Calculated properties

We ran r²SCAN on Ag3GeTe4 (space group Pmn21) and found that its density of states within about 0.4 eV of the Fermi level is 0.491 states/eV per atom.
When U2Co3Si (space group P63/mmc) (+3.6% biaxial strain in the (0001) plane, other dimensions held) is calculated with LDA, the density of states within about 0.4 eV of the Fermi level is 1.783 states/eV per atom, the spin polarisation near the Fermi level is 7.13 % and the largest spin moment on one atom is 0.297 μB.
We ran TPSS on Sr3Mo2Se7 (space group I4/mmm) and found that its density of states within about 0.4 eV of the Fermi level is 0.586 states/eV per atom, its spin polarisation near the Fermi level is 52.33 % and its largest spin moment on one atom is 1.317 μB.
We ran PBEsol on Ga2AlNAs2 (space group P3m1) (on the lattice of Ga2AlNP2) and found that its density of states within about 0.4 eV of the Fermi level is 0.089 states/eV per atom.
When PtF3 (space group P321) is calculated with mBEEF, the density of states within about 0.4 eV of the Fermi level is 0.348 states/eV per atom.
We ran r2SCAN+SOC on LaMnPtGe2 (space group I-4m2) and found that its density of states within about 0.4 eV of the Fermi level is 0.397 states/eV per atom, its largest spin moment on one atom is 3.825 μB and its largest orbital moment on one atom, in size is 0.021 μB.
We ran mBEEF on C14 TaCo2 (space group P63/mmc) (under biaxial strain of -1% in the (0001) plane) and found that its density of states within about 0.4 eV of the Fermi level is 1.264 states/eV per atom.
When C12H12Cl4AuN2 (space group P-1) (at 1.5 GPa) is calculated with r2SCAN+D3(BJ), the density of states within about 0.4 eV of the Fermi level is 0.108 states/eV per atom.